DFT results

| formula | symmetry | theory | result |
|---|---|---|---|
| CsTiS2 | #40 | r2SCAN+rVV10 | volume 34.7 Å³ per atom |
| C14H14Br4O5 | #2 | r2SCAN+rVV10 | mean Bader charge (C) 0.15 e; mean Bader charge (H) 0.31 e; mean Bader charge (O) -1.22 e; mean Bader charge (Br) -0.09 e |
| Ca6MgAg5 | #10 | r2SCAN | permittivity at 633 nm (ε1) -8.0; permittivity at 633 nm (ε2) 7.4 |
| Mo2CrPd8 | C2/m | r2SCAN | states at the Fermi level 0.77 per eV per atom |
| CaAgCuF6 | P-31c | r2SCAN | bulk modulus 57 GPa |
| SrPtSn2Ge | #107 | r2SCAN | unscreened plasma energy of free electrons 3.90 eV; least unscreened plasma energy over polarisations 3.73 eV; lowest plasmon 13.22 eV; sunlight absorbed by an opaque piece 42 %; daylight through a 10 nm film 20 %; width of hyperbolic range 0.00 eV |
| Pd2N2F3 | #12 | r2SCAN+rVV10 | gap slope with pressure -1.6 meV/GPa; theoretical gap slope with log volume 0.03 eV; theoretical least direct gap slope with log volume -0.16 eV; log moment slope with log volume 0.00; hydrostatic bulk modulus 16.6 GPa |
| Y4Bi2AsTe | #10 | r2SCAN+rVV10 | mean Bader charge (Y) 1.72 e; mean Bader charge (Bi) -1.72 e; mean Bader charge (As) -1.95 e; mean Bader charge (Te) -1.50 e |
| Zr2Ti3Ge4 | P21/c | r2SCAN | nearest neighbours (Ti–Ge) 2.54 Å; nearest neighbours (Zr–Ge) 2.75 Å |
| Cs2BiCu3F12 | #166 | r2SCAN+U | theoretical band gap 0.54 eV |
| Zr3Ga | I4/mmm | r2SCAN | colour CIELAB (L*) 79; colour CIELAB (a*) 0.00; colour CIELAB (b*) -1; colour CIELAB (C*) 1 |
| Rb2K3Br5 | #12 | r2SCAN+rVV10 | mean electron effective mass 0.41 electron masses |